1. bare Ru(0001), reaction RuCp2 → C10H9Ru* + H* (by C-H scission; RuCp2 = bis(cyclopentadienyl)ruthenium) at a full inhibitor layer of acetic acid (bound by AcOH → C2H3O2* + ½ H2; 7.6 per nm²), less one molecule per cell,, 1.57 nm² cell: r²SCAN+rVV10 Bader atomic charge of the Ru atom taking part in the reaction, at the transition state 0.15 e, Bader atomic charge of the C atom taking part in the reaction, at the transition state -0.27 e, Bader atomic charge of the H atom taking part in the reaction, at the transition state 0.03 e